Calculated properties

| Formula | Space group | Theory | Result |
|---|---|---|---|
| MnCu6Al | P-6m2 | r2SCAN | magnetization M 0.00 Bohr magnetons per atom |
| La₄N₂Te₂Se | C2/m, #12 | r2SCAN+rVV10 | dE_g/dP -47.9 meV/GPa; computed ∂Eg/∂(ln V) 2.51 eV; computed volume deformation potential of the minimum direct band gap 2.51 eV; bulk modulus 52.5 GPa |
| Au₄InSn₁₂ | Im3̄, #204 | r2SCAN | bare conduction-electron plasma energy Ep 3.55 eV; lowest plasmon energy ħω_pl 12.36 eV; plasmonic quality factor −ε1/ε2 at 633 nm 0.43; solar-weighted absorptance of an optically thick sample 29 %; visible light transmission (VLT) through a 10 nm film 13 %; ⟨ε2^inter⟩ (800–2500 nm) 67 |
| SrPb(OH)₂Br₂ | Cm, #8 | r2SCAN | E(VB) − E(VB−1) 0.28 eV |
| ZrTiCo2 | P4/mmm | r2SCAN | mean Zr Bader volume 14.1 Å³; mean Ti Bader volume 10.2 Å³; mean Co Bader volume 17.6 Å³ |
| SrIn₂Se₄ | I422, #97 | r2SCAN+rVV10 shifted to the HSE06 gap | refractive index for 589 nm light polarised normal to the c axis 2.65; index of refraction for c-polarized light (589 nm) 2.95 |
| Fr₂AmO₃ | Cmc2₁, #36 | r2SCAN | effective density of states at the valence band edge at room temperature 4.6e+20 cm⁻³; spacing between the uppermost valence band and the next one of like spin 0.06 eV; splitting between the highest spin-up and highest spin-down valence states 1.22 eV |
| KLiSeF₆ | P312, #149 | r2SCAN | shortest Se–F distance 1.95 angstrom; shortest Li–F distance 2.03 angstrom; shortest K–F distance 2.66 angstrom |
| Pb₃Te₂I₂ | C2/m, #12 | r2SCAN shifted to the HSE06 gap with spin–orbit coupling | computed energy difference ΔE (absorption onset minus band gap) 0.07 eV; optical absorption edge at 10 μm⁻¹ (direct transitions only) 1.61 eV; α_direct at λ = 589 nm 48 per μm; η_max of an ideal 0.5 μm thick solar cell (direct transitions only) 23.9 % |
| Rh₃SnH | Pm3̄m, #221 | r2SCAN | mean atomic volume 12.5 A^3/atom |
| Pd₃BiTe | P2/m, #10 | r2SCAN | heat of formation -0.25 eV/atom |
| CoRh₂Ir | Pmmm, #47 | r2SCAN | computed energy gap 0.00 eV |